Simulation summary

crystal  space group  system  method  remark  result
4H-SiC(11-20)/SiO<sub>2</sub> interface structure  -  Si atom (bonded to 2 O at 1.65 to 1.66 Å, 1 C at 1.89 Å and 1 Si at 2.33 Å; 1.6 Å from the defect's centre; 0.7 Å into the amorphous SiO2 from the interface) at an O vacancy (charge 0; 2.0 Å into the amorphous SiO2 from the interface) in a stack  PBEsol ΔSCF on HSE06 geometries  atoms' shifts narrowly missed their lab check; one small model of the interface; the frozen core made Si's shifts 12% too large in test molecules  Si 2p binding energy shift with respect to the same atom without the defect -0.73 eV; Si 2p chemical shift due to initial-state effects, relative to the same atom in the defect-free system -0.30 eV; contribution of final-state screening to the silicon 2p XPS shift compared with the same atom without the defect -0.43 eV
4H-SiC  P63mc  S on C's site next to a vacancy of C, 4H polytype, charge +2, on the C site with 4 Si at 1.89 Å and the C site with 4 Si at 1.88 to 1.90 Å, atom: Si with 2 C at 1.87 Å, 1 S at 2.39 Å and 1 Si at 2.42 Å, 1.6 Å from the defect  r2SCAN ΔSCF  such values missed their lab check; the frozen core may make Si's shifts 10 to 20% too large  Si 2p binding energy shift with respect to the corresponding site in the pristine bulk 0.81 eV; Si 2p core-level shift with respect to the site-averaged pristine bulk value 0.83 eV; Si 2p initial-state CLS vs. the equivalent site in defect-free bulk 1.26 eV; final-state relaxation contribution to the Si 2p BE shift from the perfect-lattice value at the same site -0.45 eV
HfZrO4  Pc  Si on Hf's site next to Ta on Hf's site, polar orthorhombic phase, Hf and Zr in alternate (001) planes, charge -1, atom: Si with 3 O at 1.73 to 1.79 Å, part of the defect  HSE06 ΔSCF on r2SCAN geometries  such values missed their lab check; the frozen core may make Si's shifts 10 to 20% too large  ΔE<sub>B</sub>(Si 2p) relative to Si_Hf (q = 0) -2.95 eV
Hf<sub>0.5</sub>Zr<sub>0.5</sub>O<sub>2</sub> on Si(001) with an interfacial SiO<sub>2</sub> layer  -  Si atom (bonded to 4 O at 1.61 to 1.64 Å; 4.3 Å from the defect's centre; 2.5 Å into the amorphous SiO2 from the Si/SiO2 interface at the channel's lower face) at interstitial H (charge -1; 1.8 Å into the amorphous SiO2 from the SiO2/Hf0.5Zr0.5O2 interface nearest the channel's lower face) in a stack  r2SCAN ΔSCF on HSE06 geometries  atoms' shifts narrowly missed their lab check; one small model of the interface; the frozen core made Si's shifts 12% too large in test molecules  Si 2p binding energy shift with respect to the same atom without the defect -0.41 eV
model 3 of the SiO<sub>2</sub>/Si(001) interface  -  Si atom (bonded to 3 O at 1.61 to 1.62 Å and 1 Cl at 2.03 Å; bonded to the added Cl; 3.7 Å into the amorphous SiO2 from the interface) at an O dangling bond (backed by one Si) with Cl in place of the O (charge 0; 5.5 Å into the amorphous SiO2 from the interface) in a stack  PBEsol ΔSCF on HSE06 geometries  atoms' shifts narrowly missed their lab check; one small model of the interface; the frozen core made Si's shifts 12% too large in test molecules  Si 2p binding energy shift with respect to the same atom without the defect 0.41 eV; Si 2p chemical shift due to initial-state effects, relative to the same atom in the defect-free system 0.66 eV; contribution of final-state screening to the silicon 2p XPS shift compared with the same atom without the defect -0.25 eV
Si<sub>3</sub>N<sub>4</sub>/Si(001)  -  Si atom (bonded to 4 Si at 2.35 to 2.38 Å; 3.8 Å from the defect's centre; 9.3 Å into the Si from the interface) at a Si vacancy (charge 0; 9.3 Å into the Si from the interface) in a stack  HSE06 ΔSCF  atoms' shifts narrowly missed their lab check; one small model of the interface; the frozen core made Si's shifts 12% too large in test molecules  Si 2p binding energy shift with respect to the same atom without the defect -0.14 eV
pseudomorphic Si<sub>0.5</sub>Ge<sub>0.5</sub>/Si(001)  -  Si atom (bonded to 2 Si at 2.36 to 2.37 Å and 1 Ge at 2.56 Å; 2.0 Å from the defect's centre; 0.8 Å into the Si from the interface) at a Ge vacancy (charge 0; 0.7 Å into the Si0.5Ge0.5 from the interface) in a stack  HSE06 ΔSCF  atoms' shifts narrowly missed their lab check; one small model of the interface; includes a wider rearrangement of the stack; atoms move off their sites; the frozen core made Si's shifts 12% too large in test molecules  Si 2p binding energy shift with respect to the same atom without the defect 0.03 eV
wurtzite GaN  P63mc  Be on Ga's site next to Si on Ga's site, charge 0, atom: Si with 4 N at 1.75 to 1.81 Å, part of the defect  HSE06 ΔSCF on r2SCAN geometries  such values missed their lab check; the frozen core may make Si's shifts 10 to 20% too large  ΔE<sub>B</sub>(Si 2p) relative to Si_Ga (q = +1) -0.54 eV
HfO<sub>2</sub>/SiO<sub>2</sub> on (001) Si<sub>0.5</sub>Ge<sub>0.5</sub> coherently strained to silicon  -  Si atom (bonded to 1 O at 1.65 Å, 1 Cl at 2.07 Å, 1 Si at 2.31 Å and 1 Ge at 2.32 Å; bonded to the added Cl; 0.8 Å into the Si0.5Ge0.5 from the Si0.5Ge0.5/SiO2 interface at the channel's upper face) at a Si dangling bond (backed by one Ge, one O and one Si) with added Cl (charge 0; 0.2 Å into the Si0.5Ge0.5 from the Si0.5Ge0.5/SiO2 interface at the channel's upper face) in a stack  r2SCAN ΔSCF on HSE06 geometries  atoms' shifts narrowly missed their lab check; one small model of the interface; the alloy is an ordered stand-in; the frozen core made Si's shifts 12% too large in test molecules  Si 2p binding energy shift referenced to the average in the interior of defect-free Si<sub>0.5</sub>Ge<sub>0.5</sub> 1.68 eV
HfO2/SiO2 on Si0.75Ge0.25(001) strained to Si  -  Si atom (bonded to 1 S at 2.11 Å, 2 Ge at 2.34 Å and 1 Si at 2.42 Å; bonded to the added S; 0.9 Å into the Si0.75Ge0.25 from the Si0.75Ge0.25/SiO2 interface at the channel's lower face) at a Si dangling bond (backed by two Ge and one Si) with added S (charge -1; 0.2 Å into the Si0.75Ge0.25 from the Si0.75Ge0.25/SiO2 interface at the channel's lower face) in a stack  HSE06 ΔSCF  atoms' shifts narrowly missed their lab check; one small model of the interface; the alloy is an ordered stand-in; the frozen core made Si's shifts 12% too large in test molecules  Si 2p binding energy shift with respect to the same atom without the defect 0.32 eV
TaN(001)/a-SiO<sub>2</sub>/TaN(001) stack with 4.0 extra O atoms per nm²  -  Si atom (bonded to 3 O at 1.65 to 1.70 Å and 1 Si at 2.41 Å; 1.2 Å from the defect's centre; 5.1 Å into the amorphous SiO2 from the electrode's outer plane) at an O vacancy (3.9 Å into the amorphous SiO2 from the electrode's outer plane) in a stack  PBEsol ΔSCF on r2SCAN geometries  atoms' shifts narrowly missed their lab check; one small model of the interface; the shift's zero is unsure by a few tenths of an eV; the frozen core made Si's shifts 12% too large in test molecules  ΔBE(Si 2p) vs. the defect-free a-SiO<sub>2</sub> average at 3–5.5 Å from the metal -1.06 eV; initial-state Si 2p binding-energy shift with respect to the mean peak position 3–5.5 Å from the metal in amorphous SiO<sub>2</sub> without the defect -0.40 eV; core-hole screening contribution to the Si 2p binding energy shift, referenced to the average over sites 3–5.5 Å from the metal in defect-free a-SiO<sub>2</sub> -0.66 eV
GaP (gallium phosphide)  -  complex of a Si substitutional on Ga and a Si substitutional on Ga, charge 0, atom: Si with 4 P at 2.27 to 2.56 Å and 1 Si at 2.54 Å, part of the defect  PBEsol ΔSCF on r2SCAN geometries  such values missed their lab check; one k-point can split like atoms by about 0.3 eV; the frozen core may make Si's shifts 10 to 20% too large  ΔE<sub>B</sub>(Si 2p) relative to Si_Ga (q = +1) -0.71 eV
orthorhombic Hf0.5Zr0.5O2(100) on amorphous SiO2  -  Si atom (bonded to 4 O at 1.60 to 1.65 Å; 3.0 Å from the defect's centre; 1.0 Å into the amorphous SiO2 from the interface) at an O vacancy with 2 La in place of Hf and Zr beside it (charge 0; 0.8 Å into the orthorhombic Hf0.5Zr0.5O2 from the interface) in a stack  HSE06 ΔSCF  atoms' shifts narrowly missed their lab check; one small model of the interface; the alloy is an ordered stand-in; includes a wider rearrangement of the stack; atoms move off their sites; the frozen core made Si's shifts 12% too large in test molecules  Si 2p binding energy shift with respect to the same atom without the defect 0.60 eV
Si<sub>4</sub>O<sub>5</sub>N<sub>2</sub>/Si(001)  -  Si atom (bonded to 1 O at 1.62 Å, 1 F at 1.66 Å and 2 Si at 2.31 to 2.35 Å; bonded to the added F; 1.1 Å into the Si from the interface) at a regular Si-Si bond with added F (charge +1; 0.9 Å into the Si from the interface) in a stack  r2SCAN ΔSCF on HSE06 geometries  atoms' shifts narrowly missed their lab check; one small model of the interface; the frozen core made Si's shifts 12% too large in test molecules  Si 2p CLS vs. the average BE inside defect-free Si 2.55 eV
HfO<sub>2</sub>/Si(001)  -  Si atom (bonded to 1 O at 1.60 Å and 3 Si at 2.33 to 2.53 Å; bonded to the added O; 0.5 Å into the Si from the interface) at a Si dangling bond (backed by three Si) with added O (charge -1; 0.1 Å into the amorphous HfO2 from the interface) in a stack  PBEsol ΔSCF on HSE06 geometries  atoms' shifts narrowly missed their lab check; one small model of the interface; the frozen core made Si's shifts 12% too large in test molecules  Si 2p binding energy shift with respect to the same atom without the defect 0.35 eV; Si 2p chemical shift due to initial-state effects, relative to the same atom in the defect-free system 0.25 eV; contribution of final-state screening to the silicon 2p XPS shift compared with the same atom without the defect 0.10 eV
amorphous SiO<sub>2</sub> capped with amorphous Al<sub>2</sub>O<sub>3</sub>  -  Si atom (bonded to 3 O at 1.61 to 1.64 Å and 1 Si at 2.44 Å; 1.4 Å from the defect's centre; 4.3 Å into the amorphous SiO2 from the interface) at an O vacancy (charge 0; 4.8 Å into the amorphous SiO2 from the interface) in a stack  r2SCAN ΔSCF on HSE06 geometries  atoms' shifts narrowly missed their lab check; one small model of the interface; the frozen core made Si's shifts 12% too large in test molecules  ΔE<sub>B</sub>(Si 2p) referenced to the average line position inside the a-SiO<sub>2</sub> layer without the defect -0.76 eV
monoclinic HfO2(001) on amorphous SiO2  -  Si atom (bonded to 3 O at 1.62 to 1.65 Å and 1 Si at 2.32 Å; 1.3 Å from the defect's centre; 5.2 Å into the amorphous SiO2 from the interface) at an O vacancy (charge 0; 6.2 Å into the amorphous SiO2 from the interface) in a stack  r2SCAN ΔSCF on HSE06 geometries  atoms' shifts narrowly missed their lab check; one small model of the interface; the frozen core made Si's shifts 12% too large in test molecules  Si 2p binding energy shift with respect to the same atom without the defect -0.72 eV
ZrSiO4  I41/amd  vacancy of O next to interstitial H, charge -1, atom: Si with 3 O at 1.68 to 1.70 Å, 1.4 Å from the defect  PBEsol ΔSCF on r2SCAN geometries  such values missed their lab check; the frozen core may make Si's shifts 10 to 20% too large  Si 2p core-level shift relative to the perfect crystal -1.54 eV
non-crystalline SiO<sub>2</sub> on the (-201) plane of beta-phase Ga<sub>2</sub>O<sub>3</sub>  -  Si atom (bonded to 4 O at 1.61 to 1.73 Å; 2.9 Å from the defect's centre; 0.3 Å into the amorphous SiO2 from the interface) at an O vacancy (charge +2; 1.3 Å into the amorphous SiO2 from the interface) in a stack  PBEsol ΔSCF on HSE06 geometries  atoms' shifts narrowly missed their lab check; one small model of the interface; includes a wider rearrangement of the stack; atoms move off their sites; the frozen core made Si's shifts 12% too large in test molecules  Si 2p binding energy shift with respect to the same atom without the defect 0.68 eV; Si 2p chemical shift due to initial-state effects, relative to the same atom in the defect-free system 0.81 eV; contribution of final-state screening to the silicon 2p XPS shift compared with the same atom without the defect -0.13 eV
Si<sub>3</sub>N<sub>4</sub>/GaN structure with polar interfaces  -  Si atom (bonded to 3 N at 1.73 to 1.77 Å and 1 Si at 2.38 Å; 1.4 Å from the defect's centre; 5.7 Å into the amorphous Si3N4 from the interface at the N face (000-1) of GaN) at an N vacancy (charge +1; 5.3 Å into the amorphous Si3N4 from the interface at the N face (000-1) of GaN) in a stack  PBEsol ΔSCF on HSE06 geometries  atoms' shifts narrowly missed their lab check; one small model of the interface; includes a wider rearrangement of the stack; atoms move off their sites; a bond of the stack has broken; the frozen core made Si's shifts 12% too large in test molecules  Si 2p binding energy shift with respect to the same atom without the defect -0.34 eV; Si 2p chemical shift due to initial-state effects, relative to the same atom in the defect-free system -0.02 eV; contribution of final-state screening to the silicon 2p XPS shift compared with the same atom without the defect -0.32 eV
SiO<sub>2</sub>/GaN structure with polar interfaces  -  Si atom (bonded to 2 O at 1.59 Å, 1 N at 1.82 Å and 1 Si at 2.37 Å; 1.3 Å from the defect's centre; 1.1 Å into the amorphous SiO2 from the interface at the N face (000-1) of GaN) at an O vacancy (charge 0; 1.3 Å into the amorphous SiO2 from the interface at the N face (000-1) of GaN) in a stack  PBEsol ΔSCF on HSE06 geometries  atoms' shifts narrowly missed their lab check; one small model of the interface; the frozen core made Si's shifts 12% too large in test molecules  Si 2p binding energy shift with respect to the same atom without the defect -0.52 eV; Si 2p chemical shift due to initial-state effects, relative to the same atom in the defect-free system -0.14 eV; contribution of final-state screening to the silicon 2p XPS shift compared with the same atom without the defect -0.38 eV
Al2O3 on Si(001)  -  Si atom (bonded to 4 Si at 2.35 to 2.36 Å; 5.8 Å from the defect's centre; 7.2 Å into the Si from the interface) at interstitial H (charge -1; 7.4 Å into the Si from the interface) in a stack  HSE06 ΔSCF  atoms' shifts narrowly missed their lab check; one small model of the interface; the frozen core made Si's shifts 12% too large in test molecules  Si 2p binding energy shift with respect to the same atom without the defect -0.28 eV
SiO<sub>2</sub> on Si<sub>0.75</sub>Ge<sub>0.25</sub>(001) pseudomorphic to Si  -  Si atom (bonded to 3 O at 1.61 to 1.65 Å and 1 Si at 2.52 Å; 1.3 Å from the defect's centre; 5.6 Å into the amorphous SiO2 from the other interface) at an O vacancy (charge 0; 5.6 Å into the amorphous SiO2 from the interface) in a stack  HSE06 ΔSCF  atoms' shifts narrowly missed their lab check; one small model of the interface; the alloy is an ordered stand-in; the frozen core made Si's shifts 12% too large in test molecules; includes this model's interface dipole  Si 2p binding energy shift referenced to the average in the interior of defect-free Si<sub>0.75</sub>Ge<sub>0.25</sub> 3.71 eV
metal-insulator-metal stack (amorphous SiO<sub>2</sub>, Mo(110) electrodes, O excess of 1.8 atoms/nm²)  -  Si atom (bonded to 4 O at 1.57 to 1.67 Å; 3.0 Å from the defect's centre; 4.5 Å into the amorphous SiO2 from the electrode's outer plane) at Mg on Si's site (3.2 Å into the amorphous SiO2 from the electrode's outer plane) in a stack  PBEsol ΔSCF on r2SCAN geometries  atoms' shifts narrowly missed their lab check; one small model of the interface; the stack has a lower, rebuilt form; includes a wider rearrangement of the stack; the frozen core made Si's shifts 12% too large in test molecules  Si 2p binding energy shift with respect to the same atom without the defect -0.48 eV; Si 2p chemical shift due to initial-state effects, relative to the same atom in the defect-free system -0.74 eV; contribution of final-state screening to the silicon 2p XPS shift compared with the same atom without the defect 0.26 eV